## CdI2-type HfS2
PET-OMat-S+D3(BJ) (machine-learned potential) results
orientation-averaged phonon thermal conductivity at 300 K: 11.17 W/(m K)
in-plane (⊥ c) lattice thermal conductivity at 300 K: 15.26 W/(m K)
c-axis phonon thermal conductivity κ_ph at T = 300 K: 3.003 W/(m K)
directionally averaged lattice thermal conductivity at 300 K without isotope scattering: 11.25 W/(m K)

## H6KRhSr [F-43m]
r²SCAN+D3(BJ)-ATM results
remark: without LO-TO splitting
ω_max(Γ): 1906 cm^-1